DFT results

Compound & Space group & Case & Functional & Remark & Result & lab value \\
\hline
BaBi4Ti4O15 & P1 & - & DFT (r2SCAN) & - & minimum site-exchange energy of two unlike atoms -0.35 eV & - \\
Ag16CdIn15Se16S15At & P1 & - & HSEsol & - & net magnetization 0.00 μB per atom & - \\
(100)-oriented Mo4Cr4Tc4Si23 surface & P1 & nonmagnetic calculation & DFT (r2SCAN) & may be polar & surface formation energy 2.19 J/m² & - \\
CsNaAl2Te2S2 & C2/c & - & r2SCAN+rVV10 & - & theoretical density 3.39 g/cc; signed distance to the hull of all other phases (positive above) 64 meV per atom; cohesive energy (E_coh) 3.72 eV atom⁻¹ & - \\
HgBeTe2 & P42/m & - & r2SCAN+rVV10 & - & bulk elastic modulus 12 GPa & - \\
w-boron nitride & - & - & r2SCAN+rVV10 & - & bulk elastic modulus 394 GPa & bulk modulus 400 GPa (wurtzite, 300 K) \\
(001)-oriented CuAl3As2Se2 surface & P-4m2 & - & DFT (r2SCAN) & - & IP 6.00 eV & - \\
CaPt4O5 & I4/m & - & r2SCAN+rVV10 & - & cell volume per atom 14.0 Å³/atom & - \\
HfTi2O6 & Pbcn & - & r2SCAN+U & - & bulk elastic modulus 155 GPa & - \\
Fe5As2Te2 & C2/m & - & DFT (r2SCAN) & - & cell volume per atom 17.8 Å³/atom & - \\
Sc3AlO6 & R-3 & - & DFT (r2SCAN) & - & theoretical density 3.90 g/cc; signed distance to the hull of all other phases (positive above) -1 meV per atom; cohesive energy (E_coh) 6.99 eV atom⁻¹ & - \\
Ca2Lu2O5 & R-3m & - & hybrid DFT (HSE06) & - & calculated lowest direct bandgap 5.31 eV; theoretical density 6.83 g/cc; signed distance to the hull of all other phases (positive above) 128 meV per atom & - \\